Simulation summary

| formula | symmetry | functional | second-order elastic constant C44 [GPa] | ν (Hill average) | polycrystalline longitudinal sound velocity [km s⁻¹] | vt (polycrystal) [km s⁻¹] | elastic-constant Debye temperature TD [K] |
|---|---|---|---|---|---|---|---|
| MgScIrNi | F-43m | hybrid DFT (HSE06) | 78.28 | 0.344 | 4.774 | 2.328 | 314.4 |